Simulation summary

crystal & symmetry & theory & remark & formation energy [eV/atom] \\
\hline
Ge7Sn & Cm, No. 8 & r2SCAN & doubtful: it includes the strain energy of another functional's geometry & 0.05 \\
MnFe2Pt4Ni5 & Pmm2, No. 25 & PET-OMat-S (machine-learned potential) & - & -0.20 \\